DFT results

1. amorphous Al2O3 surface bearing 7.2 OH groups per nm², reaction [C2H5O]* + Hf(NMe2)4 → NMe2* + [C2H5O]Hf(NMe2)3 (Hf(NMe2)4 = tetrakis(dimethylamido)hafnium) at a full inhibitor layer of ethanol (bound by EtOH + OH* → C2H5O* + H2O; 5.4 per nm²), 1.11 nm² supercell, gas pressure 10 Pa: transition-state theory on r2SCAN+rVV10 (remark: not checked against measurements; from a constrained structure, not a true saddle; one patch of a glass that a learned potential made; the products lie above the transition state; the slab has a lower form; with estimated vibrations) Arrhenius activation energy of the reaction from the adsorbed state (250 °C) 1.10 eV, log10 of the prefactor of the reaction from the adsorbed state in s⁻¹ (250 °C) 9.9, log10 of the rate constant of the reaction from the adsorbed state in s⁻¹ (250 °C) -0.7, log10 of the reaction probability per collision (250 °C) -13.0
2. non-crystalline In2O3, O atom (bonded to 3 In; 3.74 Å from the defect) at interstitial H (charge -1; as a hydroxyl; nearest metals In at 2.4 Å, In at 2.5 Å, In at 2.6 Å, In at 2.8 Å and In at 3.1 Å): LAK on r2SCAN geometries (remark: such values missed their lab check; a learned potential made the glass; the structure isn't a minimum in HSE06; metals trap two of the electrons, and in HSE06 such forms are almost never as stable as charge +1; includes a lasting rearrangement of the glass) quadrupole coupling C_Q of ¹⁷O 3.52 MHz
3. diamond cubic Si in Fd-3m, interstitial manganese (Mn_i), charge 0, spin 3/2, about C3v symmetry, nucleus: Si with 4 Si at 2.32 to 2.35 Å, 4.8 Å from the atom with the most spin: DD-PBE0 on HSE06 geometries (remark: the isotropic part lacks core polarization) isotropic ²⁹Si hyperfine coupling a -8.10 MHz, axial ²⁹Si hyperfine coupling b (A∥ = a + 2b) -1.18 MHz
4. a free-standing (-111) film of 5 cation layers cut from monoclinic (P21/c) Hf0.5Zr0.5O2, Hf and Zr in alternate planes, with 1 × (O added as a peroxide) on each face per 44 Å² cell: r2SCAN+rVV10 (remark: not checked against measurements; the k-mesh can miss a band edge) ionisation energy (face with the higher vacuum level) 7.27 eV, ionisation energy (face with the lower vacuum level) 7.24 eV, electron affinity (face with the higher vacuum level) 3.19 eV, electron affinity (face with the lower vacuum level) 3.16 eV, theoretical band gap (counting any surface states) 4.08 eV